Simulation summary

Q: What does ωB97M-V/SMD//B3LYP-D4 give for the first transition state in the aqueous cleavage of the Si-H bond of Si(SiH3)3-H (a cluster model of silicon) by water (4 further explicit waters, in pure water, associative path; at this point: Si-O forms and 2 H transfers)?
A: The Wiberg bond index of the Si–H bond to the leaving group is 0.89, the IAO partial charge of the central Si is 0.34 e, the net atomic charge of the leaving H from IAO population analysis is -0.15 e and the bond order (Wiberg) of the nascent Si–O bond is 0.34.

Task: estimate the ωB97M-V/SMD//B3LYP-D4 result for the second transition state in the aqueous oxidation of the Si-H bond of SiH(SiH3)(OH)-H (a cluster model of silicon) by peracetic acid (3 further explicit waters, etchant at 1 mol/L, multistep oxidation; at this point: 2 H transfers).
Answer: Wiberg bond index of the Si–H bond to the leaving group 0.88, IAO partial charge of the central Si 0.88 e and net atomic charge of the leaving H from IAO population analysis -0.19 e